LiYbPb, thin film exposing the (11-20) face, ca. 10 Å thick, outermost lithium exchanged for sodium by HISS -> electron work function 3.11 eV
Pt11In5 (P2/m), neutral point defect Pt_In (next to 12 Pt), in the platinum-rich limit, using a cell of 32 atoms by r2SCAN+SOC (remark: doubtful: it includes the strain energy of another functional's geometry) -> formation energy E_f 0.75 eV
CsEuS2 (R-3m), (11-20) surface, 8.3 Å slab by DFT (r2SCAN) -> maximum atom-resolved spin moment 6.195 Bohr magnetons
CaSnP2O8 (C2/m) by DFT (r2SCAN) -> a-axis length 7.991 Å, b-axis lattice constant 5.277 Å, lattice parameter c 7.184 Å, calculated density 3.825 g cm⁻³, mean nearest-neighbor separation 1.636 Å, mean nearest-neighbour (NN) distance of calcium for a coordination number of 6 2.430 Å
Ca4La (R-3m) by DFT (PBEsol) -> mean atomic volume 38.9 Å³/atom
SnS2 (I41/amd), Pb substituting for Sn, 1 in 8 by DFT (PBEsol) -> a-axis length 7.363 Å, lattice parameter c 10.40 Å, ⟨dNN⟩ (dopant site, 6-fold coordination) 2.667 Å, relative change in volume per atom 1.418 %
ZrPdSn (P63/mmc) by BEEF-vdW (remark: doubtful: it includes the strain energy of another functional's geometry) -> formation energy from the elements -0.63 eV/atom
BaPtGaSnGe (Aem2) by HSE12s -> density of states within about 0.4 eV of the Fermi energy 0.295 states/eV per atom
ordered Mo0.75W0.25Pt (Fmm2) by RPA@r2SCAN -> formation energy from the elements -0.35 eV/atom
Cs2HgSnTe4 (I-42m), (1 0 0) surface, 9.0 Å slab by HISS -> calculated min. direct gap 2.288 eV
ZrRhZnIn (F-43m), (110) surface, 4.6 Å film by DFT (r2SCAN) -> mean nearest-neighbor separation 2.716 Å, extent of the slab's atomic coordinates along the surface normal 3.571 Å, separation of the closest pair of atoms 2.585 Å
Al2Ge2O7 (P21/m), neutral Al-on-Ge antisite (site 1 of 2), 44-atom cell by DD-r2SCANH (remark: doubtful) -> calculated widest DOS gap near the Fermi level EF 4.205 eV
MgBe3Ge4P8 (C2) by DFT (r2SCAN) -> directionally averaged hole effective mass (harmonic mean) 0.313 mₑ, median photon energy of the optical transitions 4.858 eV, enthalpy of mixing ΔH_mix from the I-42d end members MgGeP2 and BeGeP2 39.28 meV/atom
Sc3RhGaAl2SnGe (Pm) by DFT (r2SCAN) -> density of states within about 0.4 eV of the Fermi energy 0.340 states/eV per atom, modulus of rigidity (Hill average) 68.82 GPa, aggregate Young's modulus Y (VRH) 168.7 GPa, enthalpy of mixing ΔH_mix from the Amm2 end members Sc3RhGaAl2Ge2 and Sc3RhGaAl2Sn2 9.566 meV/atom, Poisson's ratio νH in the Hill approximation 0.225, longitudinal wave speed cL in a polycrystal 5.902 km s⁻¹
YRh3Cu2 (P6/mmm), La substituting for Y, 1 in 6 by DFT (r2SCAN) -> a-axis length 5.235 Å, lattice parameter c 4.026 Å, ⟨dNN⟩ (dopant site, 18-fold coordination) 3.237 Å, relative change in volume per atom 0.738 %
Ba3RhC3N3 (P63/m) by DFT (r2SCAN) -> mean atomic volume 21.6 Å³/atom
PtPdSn4 (P4/mmm), Ag substituting for Pt, 1 in 4 by DFT (r2SCAN) -> density of states within about 0.4 eV of the Fermi energy 0.360 states/eV per atom
Ir5Rh2Co7 (P3m1), point defect Pt_Co (site 6 of 7), x_Pt = 14.3% by TPSS (remark: doubtful) -> total magnetic moment per cell 12.66 Bohr magnetons
Nb2IrSi2 (P4/mbm) by r2SCAN+SOC -> mean atomic volume 15.1 Å³/atom
potassium hexafluoroarsenate (C2/m), (0 0 1) surface, 16.8 Å slab by r2SCAN+rVV10 -> electron affinity (EA) 3.55 eV
Ni5Cu4 (I4/mmm), (0 0 1) surface, 3.5 Å slab by DFT (PBEsol) -> electron work function 4.98 eV
Nb2Se (P4/nmm) by HSE06+D3(BJ) -> density of states within about 0.2 eV of the Fermi energy 0.457 states/eV per atom
Ti2TaCrN3 (C2/m) by hybrid DFT (HSE06) -> density of states within about 0.4 eV of the Fermi energy 0.296 states/eV per atom, spin polarization near the Fermi level -5.53 %, maximum atom-resolved spin moment 2.761 Bohr magnetons
La8As3Se5 (R-3m), neutral point defect Vac_La (next to 2 As and 4 Se), relative to the pure elements, supercell of 32 atoms by hybrid DFT (HSE06) (remark: doubtful: it includes the strain energy of another functional's geometry) -> formation energy E_f 2.82 eV